According to r2SCAN+SOC, a Ca-on-Yb substitution in MgYbGa4 [P-6m2] (substitution level 1/6) (remark: doubtful) has an average DOS within approximately ±0.4 eV of the Fermi level of 1.183 states/eV per atom.
According to vdW-DF-cx, Nb substituting for Ta in TaMn2Ga [Fm-3m] (1 in 8) (remark: doubtful: it includes the strain energy of another functional's geometry) has a substitution energy of 0.29 eV.
According to DFT (LDA), a (0001)-oriented surface of Ta5Mo2 [R-3m] (19.5-Å-thick slab) has a workfunction of 3.93 eV.
At the DFT (PBEsol) level, Cd substituting for Ga in BaZn3Ga4 [P4/mmm] (1 in 16) shows a substitution energy of 0.39 eV.
According to hybrid DFT (HSE06), Hf3NiC [Cmcm] has an average DOS within approximately ±0.4 eV of the Fermi level of 0.471 states/eV per atom.
According to DFT (r2SCAN), Sc3Zr3MnAs2 [P31m] has a lattice parameter a of 7.432 Å and a c-axis length of 3.733 Å.
According to DFT (r2SCAN), a (100)-oriented surface of Ca4YSe5 [I4/mmm] (8.2-Å-thick slab) has an average DOS within approximately ±0.2 eV of the Fermi level of 0.252 states/eV per atom.
At the DFT (r2SCAN) level, MnNi4 [C2/m] shows an atomic volume of 11.3 Å³ per atom.
According to PET-OMat-S (machine-learned potential), a (100)-oriented surface of Hf2WSi2 [P4/mbm] (16.5-Å-thick slab) has a surface formation energy of 2.46 J/m^2.
According to r2SCAN+D3(BJ)+SOC, TaIr [Pmma] has an average DOS within approximately ±0.4 eV of the Fermi level of 0.754 states/eV per atom.
At the DFT (r2SCAN) level, the (010) surface of Ba2Se3 [P-1] (14.7 Å film) shows an ionization potential (IP) of 3.65 eV.
At the DFT (r2SCAN) level, BaLaTe2 [P4/mmm] shows a lattice parameter a of 4.769 Å and a c-axis length of 6.738 Å.
At the HSE12 level, a neutral Mn antisite on the Cr site in a sheet of MnCr2O8 (33-site supercell) shows an ionization potential (IP) of 9.44 eV.
At the DFT (r2SCAN) level, the (001) surface of Pd2B [Pnnm] (4.7 Å film) shows a workfunction of 4.77 eV.
According to DFT (PBEsol), a (110)-oriented surface of Ti3MoN2 [C2/m] (11.3-Å-thick slab) has an average DOS within approximately ±0.2 eV of the Fermi level of 0.769 states/eV per atom.
According to DFT (r2SCAN), a (010)-oriented surface of HgSnS [P2_1/m] (11.9-Å-thick slab) has an ionization potential (IP) of 4.29 eV.
At the DFT (PBEsol) level, Ba2Mg6Ge3 [P-62m] shows a reflectivity R(λ = 589 nm) of 55.27 %, an optical constant n at 589 nm of 3.607, a k (589 nm) of 3.321, an optical constant n at 193 nm of 0.586 and a k (193 nm) of 1.614.
According to BEEF-vdW, La3Ga6Si5Ge [R3] (remark: doubtful: it includes the strain energy of another functional's geometry) has a formation energy of -0.35 eV per atom.
According to hybrid DFT (HSE06), a P-on-S substitution (next to 1 Bi and 2 Sc) in ScBi2S4Cl [C2/m] (substitution level 1/12) has a calculated width of the largest electronic gap close to E_F of 2.121 eV and a calculated gap between the highest occupied and lowest unoccupied levels of 0.000 eV.
At the DFT (r2SCAN) level, a (10-10) slab of MoVC2 (approx. thickness 10 Å, Si instead of the outermost C) shows an average DOS within approximately ±0.2 eV of the Fermi level of 0.815 states/eV per atom.
At the TASK level, Hf3VSe6Te2 [Pm] shows an average DOS within approximately ±0.4 eV of the Fermi level of 0.397 states/eV per atom, a spin polarization P close to the Fermi level of 62.81 % and a maximum local spin moment of 1.977 μB.
At the vdW-DF-cx level, InPd4Bi3 [Imm2] (remark: doubtful: it includes the strain energy of another functional's geometry) shows a formation energy of -0.27 eV per atom.
At the DFT (PBEsol) level, a neutral Ti antisite on the In site in MgTiPdIn [P4mm] (32-site supercell) shows an average DOS within approximately ±0.4 eV of the Fermi level of 0.822 states/eV per atom.
According to hybrid DFT (HSE06), a (10-10)-oriented surface of PdSn [P6_3/mmc] (7.1-Å-thick slab) (remark: doubtful: it includes the strain energy of another functional's geometry) has a surface formation energy of 0.92 J/m^2.
According to DFT (PBEsol), a (001)-oriented surface of anticotunnite Mg2Si (16.0-Å-thick slab) has an average DOS within approximately ±0.2 eV of the Fermi level of 0.217 states/eV per atom.
According to DFT (PBEsol), HfCoSi [Pnma] has an average DOS within approximately ±0.4 eV of the Fermi level of 0.684 states/eV per atom.
According to DFT (r2SCAN), MgPt6Bi [P4/mmm] has an average DOS within approximately ±0.4 eV of the Fermi level of 0.505 states/eV per atom.
According to hybrid DFT (HSE06), a (100)-oriented surface of Ca2Au2Zn [P4/mbm] (3.7-Å-thick slab) has a calculated energy band gap of 0.00 eV.
At the DFT (PBEsol) level, a Zn-on-In substitution in Zr4InN2 [Cmcm] (substitution level 1/4) (remark: doubtful: it relaxed to a cell whose proportions differ from the given one's by over 8%) shows a substitution energy of -0.21 eV.
At the DFT (PBEsol) level, Re substituting for Ge in half-Heusler TiPtGe [F-43m] (1 in 8) shows a substitution energy of 4.85 eV.
At the r2SCAN+rVV10 level, Ag2CdSiS2Se2 [Fmm2] shows an atomic volume of 23.6 Å³ per atom.
According to DFT (LDA), a neutral O interstitial in PbCd3S4 [Pm] (32-atom supercell, elemental reference states) (remark: doubtful: it includes the strain energy of another functional's geometry) has a formation energy E_f of -0.33 eV.